DFT results

amorphous Ga-Zn oxide (Ga:Zn = 1:1), O atom (bonded to 3 Ga; 3.47 Å from the defect) at interstitial H (charge -1; as a hydroxyl; nearest metals Ga at 2.3 Å, Zn at 2.4 Å, Zn at 2.6 Å, Zn at 2.7 Å and Zn at 2.9 Å) / DFT-r2SCAN (remark: not checked against measurements; a learned potential made the glass; metals trap two of the electrons; without the cell's charged background, about 0.2 eV higher per unit of positive charge; with the core hole its sign may differ) / initial-state O 1s binding-energy shift (relative to its element's mean in the defect-free film): -0.19 eV / initial-state O 1s binding-energy shift (relative to the same atom without the defect): -0.33 eV
amorphous indium gallium zinc oxide with an atomic ratio of In:Ga:Zn = 2:1:3, O atom (of a hydroxyl; neighbours Zn at 2.12 Å (which has 4 O), In at 2.24 Å (6 O), In at 2.26 Å (5 O); H at 1.006 Å; 1.01 Å from the defect) at interstitial H (charge -1; as a hydroxyl; nearest metals Zn at 2.6 Å, Zn at 2.6 Å, In at 2.6 Å, In at 2.8 Å and In at 2.8 Å) / DFT-r2SCAN (remark: not checked against measurements; a learned potential made the glass; it may ionize in a larger cell; metals trap two of the electrons, and in HSE06 such forms are almost never as stable as charge +1; includes a lasting rearrangement of the glass; without the cell's charged background, about 0.2 eV higher per unit of positive charge; with the core hole its sign may differ) / initial-state O 1s binding-energy shift (relative to its element's mean in the defect-free film): 0.40 eV / initial-state O 1s binding-energy shift (relative to the same atom without the defect): 0.20 eV
amorphous indium gallium zinc oxide with an atomic ratio of In:Ga:Zn = 5:1:6, O atom (bonded to 1 In, 1 Ga and 2 Zn; 2.51 Å from the defect) at an O vacancy (charge +2; the missing O was bonded to 1 In, 1 Ga and 2 Zn; nearest metals Zn at 1.9 Å, Zn at 2.2 Å, Ga at 2.4 Å, In at 2.6 Å and Zn at 3.1 Å) / DFT-r2SCAN (remark: not checked against measurements; a learned potential made the glass; without the cell's charged background, about 0.2 eV higher per unit of positive charge; with the core hole its sign may differ) / initial-state O 1s binding-energy shift (relative to its element's mean in the defect-free film): 0.27 eV / initial-state O 1s binding-energy shift (relative to the same atom without the defect): 0.14 eV
amorphous oxide of In and Ga in the atomic ratio 1:2, O atom (bonded to 2 In and 1 Ga; to 2 In and 2 Ga without the defect; 3.32 Å from the defect) at an O vacancy (charge +2; the missing O was bonded to 1 In and 2 Ga; nearest metals Ga at 2.1 Å, Ga at 2.2 Å, In at 2.9 Å, In at 3.3 Å and Ga at 3.4 Å) / DFT-r2SCAN (remark: not checked against measurements; a learned potential made the glass; without the cell's charged background, about 0.2 eV higher per unit of positive charge; with the core hole its sign may differ) / initial-state O 1s binding-energy shift (relative to its element's mean in the defect-free film): -0.04 eV / initial-state O 1s binding-energy shift (relative to the same atom without the defect): -0.17 eV
amorphous oxide of In and Ga in the atomic ratio 1:5, O atom (bonded to 4 Ga; 3.89 Å from the defect) at interstitial H (charge +1; as a hydroxyl; nearest metals Ga at 2.4 Å, Ga at 2.5 Å, Ga at 2.9 Å, In at 3.0 Å and Ga at 3.1 Å) / DFT-r2SCAN (remark: not checked against measurements; a learned potential made the glass; includes a lasting rearrangement of the glass; without the cell's charged background, about 0.2 eV higher per unit of positive charge; with the core hole its sign may differ) / initial-state O 1s binding-energy shift (relative to its element's mean in the defect-free film): 0.36 eV / initial-state O 1s binding-energy shift (relative to the same atom without the defect): -0.04 eV
amorphous indium gallium zinc oxide with an atomic ratio of In:Ga:Zn = 1:3:6, O atom (bonded to 1 In and 2 Zn; 3.72 Å from the defect) at an O vacancy with one H 2.4 Å away (charge -1; as H on metal; the missing O was bonded to 2 In, 1 Ga and 1 Zn; the metals nearest to the vacant site are In at 1.7 Å, Ga at 1.9 Å, Zn at 2.3 Å, In at 2.6 Å and Zn at 3.4 Å) / DFT-r2SCAN (remark: not checked against measurements; a learned potential made the glass; it may ionize in a larger cell; metals trap two of the electrons, and in HSE06 such forms are almost never as stable as charge +1; without the cell's charged background, about 0.2 eV higher per unit of positive charge; with the core hole its sign may differ) / initial-state O 1s binding-energy shift (relative to its element's mean in the defect-free film): -0.28 eV / initial-state O 1s binding-energy shift (relative to the same atom without the defect): 0.16 eV
amorphous In-Ga-Zn oxide (In:Ga:Zn = 1:4:1), O atom (bonded to 3 Ga; 2.53 Å from the defect) at an O vacancy holding two H (charge +2; as one H on metal and a hydroxyl; the missing O was bonded to 2 Ga and 1 Zn; nearest metals Ga at 1.9 Å, Ga at 2.2 Å, Zn at 2.6 Å, Ga at 3.0 Å and Ga at 3.6 Å) / DFT-r2SCAN (remark: not checked against measurements; a learned potential made the glass; without the cell's charged background, about 0.2 eV higher per unit of positive charge; with the core hole its sign may differ) / initial-state O 1s binding-energy shift (relative to its element's mean in the defect-free film): 0.71 eV / initial-state O 1s binding-energy shift (relative to the same atom without the defect): 0.22 eV
amorphous indium gallium zinc oxide with an atomic ratio of In:Ga:Zn = 10:1:1, O atom (bonded to 4 In; 3.40 Å from the defect) at interstitial H (charge -1; as H on metal; nearest metals In at 1.8 Å, In at 2.8 Å, Zn at 2.9 Å, Ga at 3.2 Å and In at 3.2 Å) / DFT-r2SCAN (remark: not checked against measurements; a learned potential made the glass; usually not the lowest form at this charge; includes a lasting rearrangement of the glass; without the cell's charged background, about 0.2 eV higher per unit of positive charge; with the core hole its sign may differ) / initial-state O 1s binding-energy shift (relative to its element's mean in the defect-free film): 0.35 eV / initial-state O 1s binding-energy shift (relative to the same atom without the defect): 0.57 eV